Ba2ScPd4Sn3 [P-4m2], neutral Sn vacancy (4-fold site), 30-atom cell; r²SCAN; N(E) within ~0.4 eV of E_F 0.626 states/eV per atom
L12 Fe₃Ga, point defect Pd_Fe, 1 in 24; HSE06 (remark: doubtful: it includes the strain energy of another functional's geometry); substitutional energy -0.9 eV
triclinic ZnGa₂SSe₃ [No. 1], point defect v_Se[0] (site 2 of 3), 35-atom cell, from the pure elements; PBEsol; ΔE_f 2.5 eV
TiNbRu3Al [Amm2], (010) surface, 4.3 Å film; r²SCAN; nearest-neighbor distance averaged over all atoms 2.552 Å; slab thickness d between the centres of the outermost atoms 2.200 Å; shortest nearest-neighbor distance 2.509 Å
tetragonal FePdP [No. 129], (100) face, 7.2 Å film; HSE06 (remark: doubtful); spin polarisation of the electronic states near the Fermi level -17.09 %
RhBiS2 [R-3m]; HSE06; N(E) within ~0.4 eV of E_F 0.122 states/eV per atom
orthorhombic FrZnI₃ [No. 36], (010) face, 14.7 Å film; r²SCAN; CBM depth below vacuum 2.5 eV
monoclinic IrN₂ [No. 14], point defect As_N (site 1 of 2), 1 in 32; HSE06 (remark: doubtful: it includes the strain energy of another functional's geometry); substitutional energy 2.0 eV
cubic Cu₃AsS₄ [No. 215], point defect Pd_As, 1 in 4; HSE06; substitutional energy 1.5 eV
triclinic BeHg₃S₄ [No. 1], point defect Sb_Hg (site 3 of 3), 1 in 12; PET-MAD-S 1.6 (machine-learned potential); substitutional energy 0.9 eV
tetragonal Cs₂PtF₄Cl₂ [No. 139]; SevenNet-0 (machine-learned potential); shear modulus (VRH average) 4.39 GPa; modulus of elasticity (Hill average) 11.76 GPa; elastic tensor component C11 29.21 GPa; elastic tensor component C12 9.12 GPa; elastic tensor component C13 6.74 GPa; elastic tensor component C33 14.29 GPa
orthorhombic PtSnS [No. 29]; PBEsol; average volume per atom 19 Å³/atom
rhombohedral AgCu₃Al₃ [No. 160], (11-20) face, 6.9 Å film; HSE06; vacuum work function 4.1 eV
rhombohedral Y₂SbTe [No. 166], (11-20) face, 6.5 Å film; r²SCAN; N(E) within ~0.2 eV of E_F 0.435 states/eV per atom
Ti4MnSe8 [F-43m], (001) surface, 5.2 Å film; PBEsol; surface formation energy 0.4 J/m2
monoclinic BiSBr [No. 11], nanosheet, 2 layers; rVV10; cleaving energy 0.3 J/m2
rhombohedral Zr₃O [No. 167], point defect B_O, 1 in 8; MACE-MPA-0 (machine-learned potential); substitutional energy 5.0 eV
YSi₂, (110)-oriented film, about 8 Å thick, with La for the outermost Y; r²SCAN; vacuum work function 3.4 eV
ZrTi₂SnSe₈, nanosheet; LDA; vacuum work function 5.9 eV
monoclinic Cd₄GeSiO₈ [No. 10], point defect v_O[0] (next to 1 Si), 28-atom cell, from the pure elements; r2SCAN+D3(BJ) (remark: doubtful: it includes the strain energy of another functional's geometry); ΔE_f 4.4 eV
monoclinic KRbSn₂SO₂ [No. 12]; TASK; effective mass of electrons 0.22 mₑ
rhombohedral Hf₅Al₂N₃ [No. 166], point defect v_Al[0], 40-atom cell; r²SCAN; mean radial shift ⟨Δr⟩ of the defect's first neighbours (negative if inward) -0.013 Å; max. displacement of host atoms 0.051 Å
orthorhombic V₂Mo₂Ge₃Si₅ [No. 38]; HSE12; N(E) within ~0.4 eV of E_F 0.265 states/eV per atom
NiGe4 [P4/nbm]; vdW-DF-C09 (remark: doubtful); N(E) within ~0.2 eV of E_F 0.357 states/eV per atom
tetragonal Ta₅VNi₂ [No. 115]; r²SCAN; N(E) within ~0.4 eV of E_F 1.045 states/eV per atom; mixing enthalpy with respect to Pm-3n Ta₃Ni and Pm-3n V₃Ni 23.86 meV atom⁻¹
rhombohedral LaY₃O₆ [No. 146], point defect v_O[0] (site 2 of 2), 30-atom cell, from the pure elements; r²SCAN; ΔE_f 6.9 eV
hexagonal InGaSeTe [No. 186]; PET-MAD-S 1.6+D3(BJ) (machine-learned potential); E_form -0.5 eV atom⁻¹
orthorhombic Ag₂CdGeSe₂Te₂ [No. 42]; PBEsol; shear modulus (VRH average) 14.16 GPa; modulus of elasticity (Hill average) 38.87 GPa; Poisson's ratio from the Hill-averaged bulk and shear moduli 0.372; longitudinal wave velocity of the polycrystalline aggregate 3.416 km s⁻¹; speed of sound (shear waves, polycrystal) 1.542 km s⁻¹; Debye temperature from elastic constants 169.8 K
orthorhombic Ba₂CuF₆ [No. 64], point defect v_F[0] (12-fold site), 36-atom cell, from the pure elements; r²SCAN; ΔE_f 4.3 eV
monoclinic Ag₅CuAu [No. 10]; PET-OMat-S (machine-learned potential); average volume per atom 17 Å³/atom
tetragonal Cu₃Sn [No. 139], point defect Ni_Cu (site 2 of 2), 1 in 24; MACE-MPA-0 (machine-learned potential); substitutional energy -0.3 eV
monoclinic VPt₂Se₄Te₂ [No. 12]; rVV10; N(E) within ~0.4 eV of E_F 0.551 states/eV per atom; spin polarisation of the electronic states near the Fermi level 49.28 %; largest local spin magnetic moment μ_spin 1.559 μ_B